DFT results

the study of a defect (r2SCAN+rVV10, against HSE06's band edges) gives hydrogen in an interstitial position in orthorhombic In7AsP6 (Cmc2_1) an E_f(defect) at E_F = (E_V + E_C)/2 for the most favorable chemical potentials of 1.65 eV.
the study of a defect (r2SCAN, against HSE06's band edges) predicts that a nitrogen-on-oxygen substitution in tetragonal SrO2 (I4/mmm) has an E_f(defect) at E_F = (E_V + E_C)/2 for the most favorable chemical potentials of 2.78 eV.
the study of a defect (r2SCAN, against HSE06's band edges) gives interstitial H in Cu2ZnSiSe4 (Pc) an E_f(defect) at E_F = (E_V + E_C)/2 for the most favorable chemical potentials of 1.74 eV.
the study of a defect (r2SCAN, against HSE06's band edges) gives a beryllium-on-boron substitution in w-BAs an E_f(defect) at E_F = (E_V + E_C)/2 for the most favorable chemical potentials of 0.12 eV.
the study of a defect (r2SCAN, against HSE06's band edges) gives Sb on Te's site in wurtzite BeTe (P63mc) an E_f(defect) at E_F = (E_V + E_C)/2 for the most favorable chemical potentials of 0.20 eV.
the study of a defect (r2SCAN, against HSE06's band edges, with one trapped carrier's self-interaction removed) gives interstitial Na in ErOF (Pnma) an E_f(defect) at E_F = (E_V + E_C)/2 for the most favorable chemical potentials of 2.88 eV and a Na_i formation energy (E_F at midgap, elemental Na reference) of 2.88 eV.
the study of a defect (r2SCAN, against HSE06's band edges) gives Ni on Cu's site in LiCuAl2S4 (I-4) an E_f(defect) at E_F = (E_V + E_C)/2 for the most favorable chemical potentials of 0.37 eV.
the study of a defect (r2SCAN, against HSE06's band edges) gives hydrogen in an interstitial position in hexagonal Mg4Zn3O7 (P6_3) an E_f(defect) at E_F = (E_V + E_C)/2 for the most favorable chemical potentials of 0.70 eV.
the study of a defect (r2SCAN+rVV10, against HSE06's band edges) predicts that a nitrogen-on-oxygen substitution in cubic HfOSe (P2_13) has an E_f(defect) at E_F = (E_V + E_C)/2 for the most favorable chemical potentials of 0.21 eV.
the study of a defect (r2SCAN, against HSE06's band edges) predicts that Fe on Al's site in CuZnAl2GeSi2BN8 (Pc) has an E_f(defect) at E_F = (E_V + E_C)/2 for the most favorable chemical potentials of 0.36 eV.
the study of a defect (r2SCAN+rVV10, against HSE06's band edges) predicts that interstitial H in Al2SbAs (P-4m2) has an E_f(defect) at E_F = (E_V + E_C)/2 for the most favorable chemical potentials of 1.55 eV.
the study of a defect (r2SCAN, against HSE06's band edges) predicts that hydrogen in an interstitial position in orthorhombic SmInO3 has an E_f(defect) at E_F = (E_V + E_C)/2 for the most favorable chemical potentials of 0.50 eV.
the study of a defect (r2SCAN, against HSE06's band edges) gives hydrogen in an interstitial position in orthorhombic Ga3Al4SbAs4P2 (Imm2) an E_f(defect) at E_F = (E_V + E_C)/2 for the most favorable chemical potentials of 1.41 eV.
the study of a defect (r2SCAN, against HSE06's band edges) predicts that Fe on Al's site in Ba2Al2S5 (C2/c) has an E_f(defect) at E_F = (E_V + E_C)/2 for the most favorable chemical potentials of 0.18 eV.
the study of a defect (r2SCAN, against HSE06's band edges, with one trapped carrier's self-interaction removed) predicts that a sodium-on-zinc substitution in orthorhombic LiZn2InTe4 (Pmn2_1) has an E_f(defect) at E_F = (E_V + E_C)/2 for the most favorable chemical potentials of 0.33 eV.
the study of a defect (r2SCAN+rVV10, against HSE06's band edges) predicts that interstitial H in N2S3O2 (C2/c) has an E_f(defect) at E_F = (E_V + E_C)/2 for the most favorable chemical potentials of 1.22 eV.
the study of a defect (r2SCAN, against HSE06's band edges) gives a thallium-on-lead substitution in rhombohedral Pb2GaTaO6 (R3) an E_f(defect) at E_F = (E_V + E_C)/2 for the most favorable chemical potentials of -0.01 eV.
the study of a defect (r2SCAN+rVV10, against HSE06's band edges, with one trapped carrier's self-interaction removed) predicts that a silver-on-cadmium substitution in tetragonal Mg4CdS5 (I-4) has an E_f(defect) at E_F = (E_V + E_C)/2 for the most favorable chemical potentials of 0.55 eV.
the study of a defect (r2SCAN, against HSE06's band edges, with one trapped carrier's self-interaction removed) gives a boron-on-carbon substitution in tetragonal Rb2ScAl9C2Se12 (P-4m2) an E_f(defect) at E_F = (E_V + E_C)/2 for the most favorable chemical potentials of 1.11 eV.
the study of a defect (r2SCAN+rVV10, against HSE06's band edges, with one trapped carrier's self-interaction removed) predicts that Na on Cd's site in Cd4ZnBe3S8 (P-4) has an E_f(defect) at E_F = (E_V + E_C)/2 for the most favorable chemical potentials of 0.21 eV.
the study of a defect (r2SCAN, against HSE06's band edges) gives copper in an interstitial position in monoclinic ZnAl3GeN5 (Cm) an E_f(defect) at E_F = (E_V + E_C)/2 for the most favorable chemical potentials of 4.09 eV and an interstitial formation energy at mid-gap (elemental reference) of 3.71 eV.
the study of a defect (r2SCAN, against HSE06's band edges, with one trapped carrier's self-interaction removed) gives sodium in an interstitial position in monoclinic MgBeAl2Si2N6 (P2_1) an E_f(defect) at E_F = (E_V + E_C)/2 for the most favorable chemical potentials of 2.43 eV and a Na_i formation energy (E_F at midgap, elemental Na reference) of 2.43 eV.
the study of a defect (r2SCAN, against HSE06's band edges) gives interstitial H in CuBe2AlTe4 (I-42m) an E_f(defect) at E_F = (E_V + E_C)/2 for the most favorable chemical potentials of 1.50 eV.
the study of a defect (r2SCAN, against HSE06's band edges) predicts that an indium-on-germanium substitution in hexagonal GeAs (P6_3/m) has an E_f(defect) at E_F = (E_V + E_C)/2 for the most favorable chemical potentials of 0.88 eV.
the study of a defect (r2SCAN, against HSE06's band edges) predicts that silver in an interstitial position in tetragonal Mg2TiO4 (P4_122) has an E_f(defect) at E_F = (E_V + E_C)/2 for the most favorable chemical potentials of 3.59 eV and an Ag_i formation energy (E_F at midgap, elemental Ag reference) of 3.59 eV.
the study of a defect (r2SCAN, against HSE06's band edges, with one trapped carrier's self-interaction removed) gives a sodium-on-magnesium substitution in orthorhombic Mg2CdS3 (Cmc2_1) an E_f(defect) at E_F = (E_V + E_C)/2 for the most favorable chemical potentials of 0.59 eV.
the study of a defect (r2SCAN+rVV10, against HSE06's band edges, with one trapped carrier's self-interaction removed) predicts that hydrogen in an interstitial position in monoclinic RuP2O6 (C2/c) has an E_f(defect) at E_F = (E_V + E_C)/2 for the most favorable chemical potentials of 1.09 eV.
the study of a defect (r2SCAN, against HSE06's band edges) gives a sodium-on-strontium substitution in tetragonal Sr2IrTaO6 (I4/m) an E_f(defect) at E_F = (E_V + E_C)/2 for the most favorable chemical potentials of -0.57 eV.
the study of a defect (r2SCAN, against HSE06's band edges) gives Si on P's site in Ga2Al8As5P5 (C2) an E_f(defect) at E_F = (E_V + E_C)/2 for the most favorable chemical potentials of 1.18 eV.
the study of a defect (r2SCAN, against HSE06's band edges, with one trapped carrier's self-interaction removed) predicts that an indium-on-tin substitution in rhombohedral RbKSn2O3 (R-3m) has an E_f(defect) at E_F = (E_V + E_C)/2 for the most favorable chemical potentials of 0.39 eV.
the study of a defect (r2SCAN, against HSE06's band edges) gives a lithium-on-zinc substitution in orthorhombic AgZn2InS4 (Pmn2_1) an E_f(defect) at E_F = (E_V + E_C)/2 for the most favorable chemical potentials of 0.14 eV.
the study of a defect (r2SCAN+rVV10, against HSE06's band edges) predicts that a germanium-on-arsenic substitution in monoclinic LiBeB5As (P2_1/c) has an E_f(defect) at E_F = (E_V + E_C)/2 for the most favorable chemical potentials of 0.08 eV.